| Crystal | Case | Theory | Remark | Result |
|---|---|---|---|---|
| an O dangling bond (backed by one Si) with added H near the interface of SiO2 on Si(001) (model 4) | 7.4 Å into the amorphous SiO2 from interface 1 | hybrid DFT (HSE06) | one site in one model; a lower structure may be missing; this method missed its lab check | binding energy (positive if bound) relative to interstitial H 4.5 Å into the amorphous SiO2 (Fermi level at the VBM of Si) 3.67 eV; binding energy (positive if bound) relative to interstitial H 4.5 Å into the amorphous SiO2 (Fermi level at mid-gap of Si) 3.68 eV; binding energy (positive if bound) relative to interstitial H 4.5 Å into the amorphous SiO2 (Fermi level at the CBM of Si) 3.68 eV |
| melt-quenched amorphous InGaZnO4 (quench rate 3 K/ps) | Ga atom (neighbours O at 1.82, 1.83, 1.84 and 1.86 Å; nearest metal Ga at 3.04 Å; 2.51 Å from the defect) at interstitial H (charge 0; as H on metal; nearest metals Zn at 1.7 Å, In at 2.4 Å, Ga at 2.5 Å, Ga at 2.6 Å and In at 3.0 Å) | LAK on r2SCAN geometries | a learned potential made the glass; this form is never the stable one in HSE06 | spin-up minus spin-down s-electron count in the atomic PAW sphere -0.002 electrons; p spin population ρp inside the atom's PAW sphere -0.003 electrons; net spin of d character in the atom's projector augmented-wave sphere -0.001 electrons |
| β-phase Si3N4 (0001) surface with areal densities of 6.0 NH2/nm² and 6.0 NH/nm² | band of the antisymmetric Si-N stretch of N bonded to Hf and two Si (one mode per cell) at the reacting site before the step N-HfCl3* + NH3 → N-HfCl2(NH2)* + HCl (earlier: HfCl4 binds at N-H and loses Cl as HCl), 1.5 nm² cell | r2SCAN+rVV10 | - | mean internuclear distance r of the bonds taking part in the stretch 1.704 angstrom; longitudinal Cartesian force constant between the bonded atoms 19.1 eV/Å²; relative contribution of the named vibration to the band 66 % |
| Si–Si scission by H2O(l) at Si(OH)2-Si in a Si(100) cluster model (edge site, H-terminated Si10 cage) | 3 further explicit waters, in pure water, an alternative to the lowest path found, direct path with no adduct | LC-ωPBE-D3(BJ)/SMD//B3LYP-D4 | this method missed its lab check | Gibbs free energy barrier at 25 °C (largest rise from the reactants or any preceding minimum) 93.8 kJ/mol |
| amorphous oxide of Ga and Zn in the atomic ratio 1:1 | Zn atom (bonded to 5 O; 2.44 Å from the defect) at interstitial H (charge +1; as a hydroxyl; nearest metals Ga at 2.2 Å, Zn at 2.4 Å, Zn at 2.5 Å, Zn at 2.6 Å and Ga at 2.7 Å) | DFT (r2SCAN) | such values missed their lab check; a learned potential made the glass | C_Q(⁶⁷Zn) 12.3 MHz; quadrupolar asymmetry 0.77 |
| the reaction 2/3 AlH3(N(CH3)3)(g) + 1/2 [CoCl2]2(g) → Co(s) + 2/3 AlCl3(g) + 2/3 N(CH3)3(g) + H2(g) | - | RPBE//rev-vdW-DF2 | this method missed its lab check, putting depositions too far uphill | ΔE_elec of reaction -2.47 eV; reaction free energy ΔG(T = 200 °C, pi = 1 bar for each gas) -3.04 eV; reaction free energy ΔG(T = 300 °C, pi = 1 bar for each gas) -3.15 eV; reaction free energy ΔG(T = 400 °C, pi = 1 bar for each gas) -3.26 eV |
| a free-standing (112) film of 8 cation layers cut from tetragonal (P42/nmc) HfO2 | indexed on a 3.6 × 3.6 × 5.2 Å cell, 1×2 cell, bare | PBEsol on r2SCAN+rVV10 geometries | not checked against measurements | energy of the parent bulk crystal relative to the bulk monoclinic (P21/c) phase 134.8 meV per cation |
| an interstitial N2 molecule in amorphous In-Ga-Zn oxide (In:Ga:Zn = 4:1:1) | at a site beside a void where it rests at charge 0 as an N2 molecule, with N bonded to no metal, and N bonded to no metal, Fermi level at the conduction band minimum, against N2 gas | DFT (r2SCAN) | a learned potential made the glass; not checked against measurements; without dispersion; one site in one model | E^f (q = 0) 1.38 eV |